Calculated properties

## hydroxylated α-Al2O3(0001) with a bridging OH density of 15.3 nm⁻², band of the symmetric N-C stretch of CH3 bonded to N (mixed with the bend of OH bonded to two Al; rock of CH3 bonded to N; one mode per cell) at the reacting site after the step O-H* + SiMe2(NMe2)2 → O-SiMe2(NMe2)* + HNMe2, supercell cross-section 1.4 nm²
r²SCAN+rVV10 results
remark: such values missed their lab check in r2SCAN+rVV10; the product may have lower forms
harmonic wavenumber: 980 cm-1

## a-InGaZnO (In:Ga:Zn = 2:3:1), O atom (bonded to 1 In and 2 Ga at 1.84 to 2.07 Å), sample 6, generated by quenching, no defect introduced
r2SCAN results
remark: such values missed their lab check; a learned potential made the glass
quadrupole coupling C_Q of ¹⁷O: 5.38 MHz
field-gradient asymmetry η: 0.32

## CH3CH(CH3)OH* dissociation to CH3CH(CH3)O* + H* on CH2CHCH2/Ir(111) with 2.9 CH2CHCH2 species/nm², cell cross-section 1.03 nm^2
harmonic transition-state theory on RPBE//rev-vdW-DF2 results
remark: the layer rearranges into a higher form than its reference, and a lower one may exist; may be too fast, as any rise to the separated fragments isn't counted; the reactant is unbound in this method, so this means little
log10 of the forward rate constant in s⁻¹ (200 °C): 7.5
log10 of the forward rate constant in s⁻¹ (300 °C): 8.4
log10 of the forward rate constant in s⁻¹ (400 °C): 9.0

## 4H-silicon carbide, Pt-for-Si substitution (Pt_Si), 4H polytype, charge +1, spin 1/2, on the hexagonal site of Si, about Cs symmetry, nucleus: C with 3 Si at 1.86 to 1.87 Å and 1 Pt at 2.07 Å, 2.07 Å from the atom with the most spin
HSE06 results
principal ¹³C hyperfine value (smallest in size): 21.2 MHz
principal ¹³C hyperfine value (middle in size): 21.2 MHz
principal ¹³C hyperfine value (largest in size): 92.5 MHz
core-polarization part of the isotropic ¹³C hyperfine coupling: -26.9 MHz